C3H14AgClN6OS3 (P-1, No. 2) | r2SCAN+rVV10 | elastic constant (C11): 32.4 GPa | elastic constant (C12): 18.6 GPa | elastic constant (C13): 10.7 GPa | elastic constant (C22): 29.4 GPa | elastic constant (C23): 13.2 GPa | elastic constant (C33): 27.1 GPa
AgIn3Sn2Se8 (R3m) | r2SCAN+rVV10 | elastic constant (C11): 74.4 GPa | elastic constant (C12): 55.2 GPa | elastic constant (C13): 47.3 GPa | elastic constant (C33): 54.8 GPa | elastic constant (C44): 11.3 GPa | elastic constant (C14): 7.9 GPa
SrPdZrS3 (P21/m, No. 11) | r2SCAN | elastic constant (C11): 81.3 GPa | elastic constant (C12): 45.5 GPa | elastic constant (C13): 70.2 GPa | elastic constant (C22): 150 GPa | elastic constant (C23): 51.7 GPa | elastic constant (C33): 79.3 GPa
Zn3Mn3O8 (C2/m, No. 12) | r2SCAN+U | elastic constant (C44): 66.5 GPa | elastic constant (C55): 52.3 GPa | elastic constant (C66): 71.2 GPa | elastic constant (C15): -17.4 GPa | elastic constant (C25): 24.2 GPa | elastic constant (C35): 5.9 GPa
NbMoGe4 (C2/m) | r2SCAN | elastic constant (C44): 168 GPa | elastic constant (C55): 142 GPa | elastic constant (C66): 162 GPa | elastic constant (C15): -10.1 GPa | elastic constant (C25): -13.8 GPa | elastic constant (C35): 34.9 GPa
W2MoAl (Ama2, No. 40) | r2SCAN | elastic constant (C11): 520 GPa | elastic constant (C12): 128 GPa | elastic constant (C13): 129 GPa | elastic constant (C22): 443 GPa | elastic constant (C23): 193 GPa | elastic constant (C33): 445 GPa
C7H7BrN2O (P21, No. 4) | r2SCAN+rVV10 | elastic constant (C44): 10.0 GPa | elastic constant (C55): 5.7 GPa | elastic constant (C66): 6.5 GPa | elastic constant (C15): 0.4 GPa | elastic constant (C25): -0.6 GPa | elastic constant (C35): 1.5 GPa
KLi3PbO4 (P-1) | r2SCAN | elastic constant (C44): 33.9 GPa | elastic constant (C55): 41.8 GPa | elastic constant (C66): 38.0 GPa | elastic constant (C14): 10.7 GPa | elastic constant (C15): -4.1 GPa | elastic constant (C16): -7.4 GPa
SrPt3O4 (Pm-3n) | r2SCAN | elastic constant (C11): 281 GPa | elastic constant (C12): 157 GPa | elastic constant (C44): 76.3 GPa
MnGa2Cl8 (Pc, No. 7) | r2SCAN+U+rVV10 | elastic constant (C46): -0.2 GPa
WRuAl (Cmcm) | r2SCAN | elastic constant (C11): 429 GPa | elastic constant (C12): 149 GPa | elastic constant (C13): 179 GPa | elastic constant (C22): 419 GPa | elastic constant (C23): 132 GPa | elastic constant (C33): 451 GPa
C28H34CdN6O10 (P-1, No. 2) | r2SCAN+rVV10 | elastic constant (C45): -2.4 GPa | elastic constant (C46): 2.0 GPa | elastic constant (C56): -3.6 GPa